DFT results

Co2Ni3Al3 intermetallic (No. 38); PBEsol; average nearest-neighbor distance around Ni (CN = 8) 2.478 angstrom
Co2Ni2IrAl5 intermetallic (No. 12); r2SCAN; average nearest-neighbor distance around Ni (CN = 8) 2.484 angstrom; average nearest-neighbor distance around Ir (CN = 8) 2.525 angstrom